Computed values

Mg2As2O7 (C2/m), on the lattice of Mg2Ta2O7 by DD-r2SCANH => strong optical absorption onset E_onset at 10 μm⁻¹ 7.203 eV, reflectance (589 nm) 5.657 %, RI at 589 nm 1.624, optical extinction coefficient at a wavelength of 589 nm 0.000, RI at 193 nm 1.847, optical extinction coefficient at a wavelength of 193 nm 0.045